Computed values

When H interstitial in amorphous InGaZnO4 (168-atom cell, configuration 6) is calculated with DD-PBE0 (remark: a learned potential made the glass; the activation energy is too high, to judge by measurements), the effective long-range hopping barrier with the deepest site as energy zero, charge +1 is 1.39 eV.